DFT results

## clean (110)-oriented InP surface, surface In atom (bonded to 3 P, and to N of the adsorbate; 0.3 Å below the adsorbate-free surface's top heavy atom) beside intact adsorbed SiMe3(NHSiMe3), coverage 0.68 per nm²
r2SCAN+rVV10 results
shortest bond length In-P: 2.54 Å
longest bond length In-P: 2.58 Å
bond length In-N (to the adsorbate): 2.50 Å